First-principles data

CuAl2 (space group I4/mcm), Sc at the Cu position (Sc(Cu)); optB86b-vdW on r2SCAN geometries (remark: not checked against measurements); solution energy (against bulk Sc and bulk Cu): 1.30 eV
NbC (space group Fm-3m), Rh at the C position (Rh(C)), element-rich limits at μi = μi(pure element) or where a vacancy formation energy reaches zero, other compounds neglected; optB86b-vdW on r2SCAN geometries (remark: not checked against measurements); solution energy (Nb-rich, Rh from bulk Rh): 3.27 eV; solution energy (C-rich, Rh from bulk Rh): 3.39 eV
Ru (space group P63/mmc), vacancy-trapped argon, Ar with 12 Ru in its coordination shell, energy to create the vacancy included, uptake from Ar gas; RPBE on rescaled r2SCAN geometries (remark: not checked against measurements); solution energy (without zero-point energy): 8.92 eV; solution energy (with zero-point energy from r2SCAN): 8.95 eV
an extra Ir atom in amorphous Na2Si2O5, charge +3, Fermi level at mid-gap, mean over cells' lowest sites; PBEsol on r2SCAN geometries (remark: not checked against measurements; a learned potential made the glass); solution energy (against bulk Ir): 5.31 eV; solution energy (against a free Ir atom): -3.07 eV
Mo3Si (space group Pm-3n), vanadium at the Mo position, element-rich limits at μi = μi(pure element) or where a vacancy formation energy reaches zero, other compounds neglected; PBEsol on r2SCAN geometries (remark: not checked against measurements); solution energy (Mo-rich, V from bulk V): -0.52 eV; solution energy (Si-rich, V from bulk V): -1.01 eV
amorphous MgAl2O4 with one added Rh atom, q = +2, EF = Eg/2 above the VBM, average of the lowest-energy sites of all cells; DD-PBE0 on r2SCAN geometries (remark: not checked against measurements; a learned potential made the glass); solution energy (against a free Rh atom): -1.93 eV
TiSi2 (space group Fddd), one I atom captured by the Ti monovacancy, I coordinated by 4 Ti and 10 Si, one Si displaced from its site onto the Ti sublattice, vacancy formation energy included, I referenced to I2 gas and removed Ti to elemental Ti; RPBE on rescaled r2SCAN geometries (remark: not checked against measurements); solution energy (without zero-point energy): 6.41 eV; solution energy (with zero-point energy from r2SCAN): 6.44 eV
RuSi (space group Pm-3m), Na at the Si position (Na(Si)), element-rich limits at μi = μi(pure element) or where a vacancy formation energy reaches zero, other compounds neglected; RPBE on r2SCAN geometries (remark: not checked against measurements; may not be converged with the cell's size); solution energy (Ru-rich, Na from bulk Na): 1.13 eV; solution energy (Si-rich, Na from bulk Na): 1.60 eV